| compound | symmetry | system | functional | remark | result |
|---|---|---|---|---|---|
| tetragonal Al2 Cu4 Mn1 Zn1 | No. 123 | neutral Cu vacancy (VCu), 32-atom cell | EV93 | - | DOS within ~0.4 eV of EF 0.371 states/eV per atom; near-EF spin polarization -19.12 %; total spin moment ms of the cell 13.31 Bohr magnetons; maximum atom-resolved spin moment 3.348 Bohr magnetons |
| trigonal Au2 Cu2 In5 Ni6 | No. 156 | substitutional Pt impurity at the Ni site (PtNi) (site 2 of 6), 1 in 18 | DFT-PBEsol | - | DOS within ~0.4 eV of EF 0.577 states/eV per atom |
| triclinic C8 Hf5 Ti3 | No. 1 | - | DFT-r2SCAN | - | DOS within ~0.4 eV of EF 0.138 states/eV per atom |
| orthorhombic P1 V2 | No. 62 | - | rSCAN | - | DOS within ~0.4 eV of EF 0.758 states/eV per atom |
| orthorhombic Al1 Au2 Pd3 | No. 65 | - | DFT (LDA) | - | DOS within ~0.4 eV of EF 0.298 states/eV per atom |
| trigonal Ga2 Sc3 Zn1 | No. 164 | substitutional Sn impurity at the Ga site (SnGa) (site 2 of 3), 1 in 12 | DFT-PBEsol | - | DOS within ~0.4 eV of EF 0.572 states/eV per atom |
| triclinic Ir8 O15 Si1 | No. 1 | far pair | DFT-r2SCAN | - | DOS within ~0.4 eV of EF 0.567 states/eV per atom |
| Zr3AlC2 MAX phase | - | substitutional Hf impurity at the Zr site (HfZr) (3-fold site), 1 in 24 | DFT-r2SCAN | - | DOS within ~0.4 eV of EF 0.266 states/eV per atom |
| LuB2C | Pbam | neutral C-on-B antisite (next to 2 B and 1 C), 32-atom cell | DFT-PBEsol | - | DOS within ~0.4 eV of EF 0.185 states/eV per atom |
| trigonal S7 Ta2 Te1 W2 | No. 156 | neutral S vacancy (VS) (site 5 of 7), 36-atom cell | DFT-PBEsol | - | DOS within ~0.4 eV of EF 0.322 states/eV per atom |
| tetragonal B1 Ca1 Ru1 | No. 129 | - | SCAN | - | DOS within ~0.4 eV of EF 0.534 states/eV per atom |
| monoclinic As1 S4 Se1 Zr4 | No. 8 | - | DFT-PBEsol | - | DOS within ~0.4 eV of EF 0.402 states/eV per atom; enthalpy of mixing ΔH_mix from the C2/m end members Zr4AsSe5 and Zr4AsS5 -7.472 meV/atom |
| monoclinic In1 La3 Sn3 | No. 12 | - | DFT-HSE06 | - | DOS within ~0.4 eV of EF 0.531 states/eV per atom |
| tetragonal Au1 Nb7 | No. 123 | neutral Au on the Nb site (AuNb) (site 2 of 3), 32-atom cell | DFT-PBEsol | - | DOS within ~0.4 eV of EF 0.928 states/eV per atom |
| tetragonal Cr2 Nb1 W1 | No. 123 | neutral W vacancy (VW), 32-atom cell | r2SCAN+rVV10 | - | DOS within ~0.4 eV of EF 0.875 states/eV per atom |
| TaMoS2Se2 | P2/m | - | HSE06+D3(BJ) | - | DOS within ~0.4 eV of EF 0.323 states/eV per atom |
| cubic Cr6 Ir1 Rh1 | No. 200 | - | vdW-DF3-opt2 | - | DOS within ~0.4 eV of EF 1.407 states/eV per atom |
| tetragonal Bi8 Ni3 Y4 | No. 115 | neutral Ni interstitial (Ni_i), 30-atom cell | DFT (LDA) | - | DOS within ~0.4 eV of EF 0.586 states/eV per atom |
| rhombohedral Bi1 In4 S8 Sb3 | No. 166 | - | AM05 | - | DOS within ~0.4 eV of EF 0.171 states/eV per atom |
| Ti3ZnN | R-3m | - | DFT-PBEsol | - | DOS within ~0.4 eV of EF 0.689 states/eV per atom |
| rhombohedral Hf6 N1 O1 | No. 148 | substitutional P impurity at the N site (PN), 1 in 4 | rev-vdW-DF2 | - | DOS within ~0.4 eV of EF 0.474 states/eV per atom |
| trigonal Ga1 Mg1 Rh1 | No. 157 | substitutional Cd impurity at the Mg site (CdMg), 1 in 9 | DFT-PBEsol | - | DOS within ~0.4 eV of EF 0.383 states/eV per atom |
| As1 Mn1 Se4 | - | neutral Mn vacancy (VMn) in a sheet, 36-atom cell | r2SCAN+rVV10 | - | DOS within ~0.4 eV of EF 0.432 states/eV per atom; near-EF spin polarization 9.98 %; total spin moment ms of the cell 10.99 Bohr magnetons; maximum atom-resolved spin moment 3.171 Bohr magnetons |
| cubic Ta2 Zr1 | No. 227 | neutral Zr vacancy (VZr), 24-atom cell | r2SCAN+SOC | - | DOS within ~0.4 eV of EF 1.262 states/eV per atom |
| orthorhombic C4 Si3 Ta1 | No. 38 | neutral Si vacancy (VSi) (site 1 of 2), 32-atom cell | SOGGA | - | DOS within ~0.4 eV of EF 0.106 states/eV per atom |
| ScHf5Si4 | P4/m | neutral Si vacancy, 40-atom cell | r2SCAN+SOC | - | DOS within ~0.4 eV of EF 0.703 states/eV per atom |
| tetragonal As3 La2 Pd4 Te1 | No. 115 | neutral As on the Pd site (AsPd) (site 3 of 3), 30-atom cell | HISS | - | DOS within ~0.4 eV of EF 0.334 states/eV per atom |
| cubic O6 Pt1 Ra2 Sc1 | No. 225 | substitutional Ni impurity at the Pt site (NiPt), 1 in 4 | DFT-PBEsol | doubtful: the cells may be in different spin or electronic states, so their differences needn't come from the stated change | DOS within ~0.4 eV of EF 0.559 states/eV per atom |
| tetragonal Ge2 Hf3 | No. 127 | substitutional Bi impurity at the Hf site (BiHf) (4-fold site), 1 in 18 | BLYP | - | DOS within ~0.4 eV of EF 0.590 states/eV per atom |
| RuNi6Zn | P4/mmm | - | optB86b-vdW | - | DOS within ~0.4 eV of EF 1.407 states/eV per atom |
| monoclinic Ag1 Au1 Cu1 Zn4 | No. 10 | - | DFT (LDA) | - | DOS within ~0.4 eV of EF 0.263 states/eV per atom |
| Ca2Zn4Ga3Al | P-4m2 | - | DFT-HSE06 | - | DOS within ~0.4 eV of EF 0.286 states/eV per atom |